Crystal	Space group	Case	Theory	ΔE vs. the undeformed cell [meV/atom]	Average of the two in-plane principal stresses (tension taken as positive) [GPa]
KNaBeGeCl6	#146	+2% biaxial strain in the (0001) plane	r²SCAN	1.212	0.369